Computed values

| formula | space group | system | theory | remark | formation energy (E_F = E_g/2) [eV] |
|---|---|---|---|---|---|
| Ag2GaBO4 | I-4 | Co on Ga's site, in equilibrium with the phases into which the crystal would decompose | r²SCAN with HSE06 band edges | further charges may be stable | 0.60 |
| strontium vanadate fluorapatite (Sr₅V₃O₁₂F) | - | substitutional Cl on the O site, site 12i at 0.09 0.34 0.57, in the growth that favours it most | r²SCAN with HSE06 band edges | further charges may be stable | 1.17 |
| Mg2InSbN4 | Pmn21 | O on N's site, site 2a at 0 0.68 0.63, in equilibrium with the phases into which the crystal would decompose | r²SCAN with HSE06 band edges | - | 0.74 |
| Rb2WO4 | C2/m | Co on W's site, in the growth that favours it most | r²SCAN with HSE06 band edges | - | 1.69 |
| Ba1 In2 O4 | P2₁/m, monoclinic | In self-interstitial, in the growth that favours it most | r²SCAN with HSE06 band edges | further charges may be stable | 0.86 |
| Ge1 Hf3 O8 | I4̄2m, tetragonal | substitutional Al on the Hf site, site 4d at 0 0.5 0.25, in the growth that favours it most | r²SCAN with HSE06 band edges | - | -0.22 |
| Ba2 O6 Sn1 Ti1 | Fm3̄m, cubic | substitutional La on the Ba site, in the growth that favours it most | r²SCAN with HSE06 band edges | further charges may be stable | -0.50 |
| N3 V1 Zn2 | Cmc2₁, orthorhombic | substitutional Si on the vanadium site, in equilibrium with the phases into which the crystal would decompose | r²SCAN with HSE06 band edges | - | 1.17 |
| Hf3 O8 Zr1 | I4̄2m, tetragonal | substitutional Nb on the Zr site, in the growth that favours it most | r²SCAN with HSE06 band edges | - | -0.63 |
| O14 Pt1 Si2 Sr8 | C2, monoclinic | substitutional Al on the Si site, in the growth that favours it most | r²SCAN with HSE06 band edges | further charges may be stable | -0.74 |
| Cd1 O4 Zn3 | Pmn2₁, orthorhombic | substitutional Li on the Cd site, in the growth that favours it most | r²SCAN with HSE06 band edges | - | 1.05 |
| F3 Nb1 O1 | Cmcm, orthorhombic | substitutional Mo on the Nb site, in the growth that favours it most | r²SCAN+rVV10 with HSE06 band edges | further charges may be stable | -1.18 |
| Ga4Sb3As | I-42m | interstitial Sb, in the growth that favours it most | r²SCAN+rVV10 with HSE06 band edges | - | 3.02 |
| As1 B1 Ba3 O3 | P6₃/mmc, hexagonal | substitutional Be on the B site, in the growth that favours it most | r²SCAN with HSE06 band edges | - | -0.10 |
| SbP5O14 | Pnma | N on O's site, site 8d at 0.12 0.5 0.68, in the growth that favours it most | r²SCAN with HSE06 band edges | further charges may be stable | 0.62 |
| Mo4 O15 Y2 | P2₁/c, monoclinic | substitutional Nb on the Mo site, site 4e at 0.12 0.1 0.16, in the growth that favours it most | r²SCAN with HSE06 band edges | - | 1.62 |
| diopside (CaMgSi₂O₆) | - | Ca-on-Mg antisite defect, in the growth that favours it most | r²SCAN with HSE06 band edges | - | 0.79 |
| Al1 H6 K2 Li1 | R3̄m, rhombohedral | Al self-interstitial, in equilibrium with the phases into which the crystal would decompose | r²SCAN with HSE06 band edges | - | 2.70 |
| S3 Sc2 | Fddd, orthorhombic | substitutional Gd on the Sc site, site 16g at 0.12 0.12 0.38, in the growth that favours it most | r²SCAN with HSE06 band edges | - | 0.35 |
| cubic HfW₂O₈ | - | W-on-Hf antisite defect, in the growth that favours it most | r²SCAN with HSE06 band edges | - | 0.46 |
| monoclinic YNbO₄ | - | Y-on-Nb antisite defect, in the growth that favours it most | r²SCAN with HSE06 band edges | further charges may be stable | 0.65 |
| A-type Y2O3 | P-3m1 | Ho on Y's site, in the growth that favours it most | r²SCAN with HSE06 band edges | further charges may be stable | 0.22 |
| SrLuCuS3 | Cmcm | Mn on Cu's site, in the growth that favours it most | r²SCAN with HSE06 band edges | further charges may be stable | 0.53 |
| rutile (TiO₂) | - | Ti self-interstitial, in the growth that favours it most | r²SCAN with HSE06 band edges | further charges may be stable | -3.84 |